r²SCAN predicts that the point defect v_Ag (q = 0) in rhombohedral InCuAgPd2 (space group R3m) (35-atom cell) has an average outward breathing displacement of the defect's nearest neighbours of -0.058 Å and a maximum host-atom displacement of 0.161 Å.

r²SCAN predicts that the point defect v_Ag (q = 0) (13-fold site) in hexagonal Ag7Pd2 (space group P-62m) (27-atom cell) has an average outward breathing displacement of the defect's nearest neighbours of -0.021 Å and a maximum host-atom displacement of 0.071 Å.

r²SCAN gives the point defect v_Al (q = 0) (site 1 of 4) in monoclinic Al7Ni5Rh2 (space group P2/m) (28-atom cell) an average outward breathing displacement of the defect's nearest neighbours of -0.016 Å and a maximum host-atom displacement of 0.056 Å.

r²SCAN predicts that the point defect v_La (q = 0) in tetragonal RhIr3La2Ge4 (space group P-4m2) (30-atom cell) has an average outward breathing displacement of the defect's nearest neighbours of -0.025 Å and a maximum host-atom displacement of 0.069 Å.

r²SCAN predicts that a neutral Al-on-Ti antisite in Zr2TiAl3 (space group P63/mmc) (36-atom cell) has an average outward breathing displacement of the defect's nearest neighbours of 0.009 Å and a maximum host-atom displacement of 0.035 Å.

r²SCAN gives the point defect Pd_Ti (q = 0) in cubic PdIrTi6 (space group Pm-3) (32-atom cell) an average outward breathing displacement of the defect's nearest neighbours of -0.005 Å and a maximum host-atom displacement of 0.044 Å.

r2SCAN+D3(BJ) gives the point defect Sb_Hf (q = 0) in monoclinic HfSbSe4 (space group C2/m) (36-atom cell) an average outward breathing displacement of the defect's nearest neighbours of 0.057 Å and a maximum host-atom displacement of 0.074 Å.

PBEsol gives a neutral Na vacancy (site 1 of 2) in Na2ScAgCl6 (space group R3) (30-atom cell) an average outward breathing displacement of the defect's nearest neighbours of 0.030 Å and a maximum host-atom displacement of 0.328 Å.

r²SCAN gives the point defect v_Cs (q = 0) in orthorhombic ZnCs2Si (space group Cmcm) (32-atom cell) an average outward breathing displacement of the defect's nearest neighbours of -0.071 Å and a maximum host-atom displacement of 0.619 Å.

r²SCAN predicts that the point defect Ga_Ag (q = 0) (next to 10 Ag and 2 Ga) in tetragonal GaAg8 (space group I4/mmm) (27-atom cell) has an average outward breathing displacement of the defect's nearest neighbours of -0.007 Å and a maximum host-atom displacement of 0.048 Å.

r²SCAN predicts that the point defect Cu_Pd (q = 0) (next to 2 Cu, 8 Pd and 2 Zn) in orthorhombic Zn2CuPd6 (space group Fmmm) (27-atom cell) has an average outward breathing displacement of the defect's nearest neighbours of -0.029 Å and a maximum host-atom displacement of 0.085 Å.

r²SCAN gives the point defect v_K (q = 0) (site 2 of 2) in orthorhombic ordered K2CuAs0.5Sb0.5 (space group Amm2) (32-atom cell) an average outward breathing displacement of the defect's nearest neighbours of -0.059 Å and a maximum host-atom displacement of 0.499 Å.

r²SCAN predicts that the point defect Sc_V (q = 0) in orthorhombic VZnScO4 (space group Imma) (28-atom cell) has an average outward breathing displacement of the defect's nearest neighbours of 0.058 Å and a maximum host-atom displacement of 0.076 Å.

r²SCAN gives the point defect Ru_Sn (q = 0) in tetragonal SnIrRuTi (space group I-4m2) (32-atom cell) an average outward breathing displacement of the defect's nearest neighbours of -0.082 Å and a maximum host-atom displacement of 0.255 Å.

r²SCAN gives a neutral In-on-Ga antisite (site 2 of 2) in In3Ga2Al2As7 (space group P1) (28-atom cell) an average outward breathing displacement of the defect's nearest neighbours of 0.135 Å and a maximum host-atom displacement of 0.156 Å.

r²SCAN predicts that a neutral Ga vacancy (5-fold site) in Y2AgCu4Ga3 (space group P-4m2) (30-atom cell) has an average outward breathing displacement of the defect's nearest neighbours of -0.560 Å and a maximum host-atom displacement of 1.770 Å.

r²SCAN gives a neutral Zr-on-Ni antisite (7-fold site) in ZrNi3Ge2 (space group P63/mmc) (36-atom cell) an average outward breathing displacement of the defect's nearest neighbours of 0.252 Å and a maximum host-atom displacement of 0.772 Å.

r²SCAN gives a neutral P vacancy (next to 1 Al and 3 In) in InGaAl2P4 (space group R3m) (32-atom cell) an average outward breathing displacement of the defect's nearest neighbours of -0.181 Å and a maximum host-atom displacement of 0.314 Å.

r²SCAN gives the point defect Nb_Ta (q = 0) (next to 4 Au, 4 Nb and 6 Ta) in tetragonal AuNb2Ta3 (space group P4/mmm) (24-atom cell) an average outward breathing displacement of the defect's nearest neighbours of 0.005 Å and a maximum host-atom displacement of 0.030 Å.

r²SCAN predicts that a neutral Au-on-Zn antisite in TiAuZn2 (space group Fm-3m) (32-atom cell) has an average outward breathing displacement of the defect's nearest neighbours of 0.069 Å and a maximum host-atom displacement of 0.131 Å.

r²SCAN gives a neutral Ti-on-Fe antisite (site 3 of 4) in Ti3Fe8Pt (space group P3m1) (36-atom cell) (remark: doubtful) an average outward breathing displacement of the defect's nearest neighbours of 0.030 Å and a maximum host-atom displacement of 0.071 Å.

r²SCAN predicts that a neutral C vacancy in Hf3AlC2 MAX phase (space group P63/mmc) (36-atom cell) has an average outward breathing displacement of the defect's nearest neighbours of 0.079 Å and a maximum host-atom displacement of 0.082 Å.

r²SCAN gives a neutral Cu-on-Al antisite in Ni3CuAl4 (space group Im-3m) (32-atom cell) an average outward breathing displacement of the defect's nearest neighbours of 0.026 Å and a maximum host-atom displacement of 0.043 Å.

r²SCAN predicts that the point defect v_P (q = 0) (site 2 of 4) in monoclinic Ga6InP4As3 (space group Cm) (42-atom cell) has an average outward breathing displacement of the defect's nearest neighbours of -0.114 Å and a maximum host-atom displacement of 0.553 Å.

r2SCAN+D3(BJ) gives the point defect S_Mo (q = 0) (next to 5 S and 1 Se) in monoclinic ordered MoS1.2Se0.8 (space group Cm) (30-atom cell) an average outward breathing displacement of the defect's nearest neighbours of 0.062 Å and a maximum host-atom displacement of 0.105 Å.

r²SCAN predicts that the point defect v_Sn (q = 0) (site 4 of 5) in trigonal ordered Sn0.3125Ge0.625Si0.0625 (space group P3m1) (48-atom cell) has an average outward breathing displacement of the defect's nearest neighbours of -0.559 Å and a maximum host-atom displacement of 0.606 Å.

r²SCAN predicts that the point defect v_La (q = 0) in cubic Cu4PtLa (space group F-43m) (24-atom cell) has an average outward breathing displacement of the defect's nearest neighbours of -0.096 Å and a maximum host-atom displacement of 0.131 Å.

r²SCAN predicts that a neutral vanadium-on-palladium antisite (site 2 of 4) in tetragonal BiPd9V2 (space group P4/mmm) (24-atom cell) has an average outward breathing displacement of the defect's nearest neighbours of 0.004 Å and a maximum host-atom displacement of 0.086 Å.

r²SCAN gives the point defect W_Ti (q = 0) in hexagonal AlWTiC (space group P-6m2) (32-atom cell) an average outward breathing displacement of the defect's nearest neighbours of 0.010 Å and a maximum host-atom displacement of 0.021 Å.

r²SCAN gives the point defect Ge_Al (q = 0) in trigonal SnAl3IrY3Ge (space group P3) (27-atom cell) an average outward breathing displacement of the defect's nearest neighbours of 0.060 Å and a maximum host-atom displacement of 0.135 Å.

r²SCAN predicts that a neutral Co vacancy (site 2 of 2) in Co3C2Se2O10 (space group C2/m) (34-atom cell) has an average outward breathing displacement of the defect's nearest neighbours of 0.154 Å and a maximum host-atom displacement of 0.457 Å.

PBEsol predicts that the point defect v_S (q = 0) (site 1 of 2) in monoclinic Ge7S2Se4Te (space group Cm) (42-atom cell) has an average outward breathing displacement of the defect's nearest neighbours of -0.120 Å and a maximum host-atom displacement of 0.432 Å.